Simulation summary

| compound | symmetry | case | theory | remark | result | measured |
|---|---|---|---|---|---|---|
| ordered Mg0.8Zn0.2Se | R3m, #160 | (11-20) slab, 8.3 Å film | HSE06 | - | average nearest-neighbor distance ⟨dNN⟩ 2.485 Å; distance between the top and bottom atomic planes of the slab 6.632 Å; min. internuclear distance 2.387 Å | - |
| ordered Ta0.75Nb0.25Co2 | P-4m2, #115 | neutral Nb on the Ta site (next to 12 Co and 4 Ta), 24-atom cell | PBEsol+DMFT | - | largest screened d-shell local moment in the paramagnetic phase 0.288 μB; max. d-shell μ_inst 1.756 μB | - |
| Zr2TaSe5Te | Cm, #8 | two-dimensional crystal, 1 layer | optPBE-vdW | - | density of states within about 0.2 eV of the Fermi energy 0.410 states/eV per atom | - |
| CdHgSe2 | I-42d | Bi substituting for Se, 1 in 16 | GAM | - | substitutional energy 1.66 eV | - |
| MnFePtNi | Imm2, #44 | Cu dopant on a Ni site, 1 in 8 | PBEsol | - | substitutional energy 0.30 eV | - |
| La2Sn5 | P2/m, #10 | K dopant on a La site (12-fold site), 1 in 8 | HSE06 | doubtful | substitutional energy 2.66 eV | - |
| SrZn2P2 | I4/mmm, #139 | - | r2SCAN | - | formation enthalpy -0.75 eV per atom | - |
| RbMgBiCl6 | P312 | - | HSE06 | - | calculated widest band gap in the vicinity of the Fermi level 4.996 eV; calculated ε(lowest unoccupied) − ε(highest occupied) 4.996 eV | - |
| BiGaTeO6 | P312, #149 | Al dopant on a Ga site, 1 in 6 | PBEsol | - | substitutional energy -2.93 eV | - |
| TaIr2Cu | I4/mmm | neutral Cu vacancy, 32-atom cell | HSE06 | - | density of states within about 0.4 eV of the Fermi energy 0.414 states/eV per atom | - |
| lead hafnate (PbHfO3) | P2_1/m, #11 | (010) slab, 10.3 Å film | LAK | - | IP 5.31 eV | - |
| Fe3Pt2Ni3 | P4mm, #99 | Ga dopant on a Fe site (next to 6 Fe, 2 Ni and 4 Pt), 1 in 12 | r2SCAN | - | substitutional energy -0.37 eV | - |
| silver zinc phosphate (AgZnPO4) | I-4, #82 | - | r2SCAN | - | cell parameter a 5.141 Å; unit cell dimension c 7.513 Å | - |
| HfTa2Cr8Al | P3m1, #156 | neutral vacancy on the Ta sublattice (next to 3 Al, 12 Cr and 1 Ta), 36-atom cell | r2SCAN | - | mean radial displacement of the defect's first coordination shell (positive outward) -0.008 Å; largest displacement of a host atom 0.031 Å | - |
| Ti3Cu2Al4 | C2/m | (001) surface, 20.3 Å film | LDA | - | density of states within about 0.2 eV of the Fermi energy 0.628 states/eV per atom | - |
| Pd12AlCd3 | Im-3m, #229 | - | mBEEF | - | atomic volume 15.4 Å^3/atom | - |
| ordered AlTa0.5Nb0.5O4 | Cm, #8 | - | HSE06 | - | formation enthalpy -3.00 eV per atom | - |
| Sc5TeSe5 | P-1 | neutral Se vacancy (site 2 of 3), 33-atom cell, from the pure elements | OFR2 | doubtful: it includes the strain energy of another functional's geometry | formation energy 4.14 eV | - |
| TaFeGe | P-62m | (10-10) surface, 16.1 Å film | PBEsol | - | surface formation energy 2.82 J/m² | - |
| Ni7As2Te | I4/mmm, #139 | (100) slab, 5.7 Å film | PBEsol | - | work function Φ 4.71 eV | - |
| bismuth selenobromide (BiSeBr) | - | neutral vacancy on the Br sublattice in a sheet, 36-atom cell | sX-LDA | doubtful: differences from other cells or methods may come from unequal k-meshes, smearings or other settings | largest on-site spin moment 0.079 μB | - |
| YScN2 | C2, #5 | P dopant on a N site (site 1 of 3), 1 in 24 | HSEsol | - | calculated widest band gap in the vicinity of the Fermi level 0.745 eV; calculated ε(lowest unoccupied) − ε(highest occupied) 0.745 eV | - |
| Co4Pd | R-3m | - | r2SCAN | without LO-TO splitting | top zone-centre optical mode 278 cm⁻¹ | - |
| antimony(III) selenide (Sb2Se3) | P2_1/m, #11 | (010) slab, 4.0 Å film | HSE06 | - | calculated band gap Eg 2.38 eV | bulk Sb2Se3 (Pnma): band gap = 1.15 eV |
| Zr4TaNb3N8 | Amm2 | neutral Nb vacancy (site 1 of 3), 32-atom cell, from the pure elements | MACE-MPA-0 (machine-learned potential) | - | formation energy 1.85 eV | - |
| Ti9Al3C2N | P-3m1, #164 | - | r2SCAN | - | atomic volume 14.3 Å^3/atom | - |
| YMnAlS4 | Imma, #74 | neutral vacancy on the Y sublattice, 28-atom cell | HSE06 | not the ground state | net spin magnetic moment per cell 17 μB; largest on-site spin moment 4.182 μB | - |
| Sr3Mg2Al4 | C2/m, #12 | - | PBEsol | - | atomic volume 27.4 Å^3/atom | - |
| HgSnBi2 | R-3m, #166 | (11-20) slab, 6.6 Å film | optB86b-vdW | - | work function Φ 4.07 eV | - |
| wurtzite ZnS | P63mc | W substituting for Zn, 1 in 18 | r2SCAN | - | calculated widest band gap in the vicinity of the Fermi level 2.186 eV; calculated ε(lowest unoccupied) − ε(highest occupied) 0.505 eV | undoped ZnS (2H, P63mc): band gap = 3.91 eV (2 K, gap at Gamma) |
| Sc6SiSe3S2 | C2/m, #12 | Ti dopant on a Sc site (site 2 of 2), 1 in 18 | r2SCAN+D3(BJ) | - | density of states within about 0.4 eV of the Fermi energy 0.458 states/eV per atom | - |
| V7Co | I4/mmm, #139 | (100) slab, 6.2 Å film | r2SCAN | - | calculated band gap Eg 0.00 eV | - |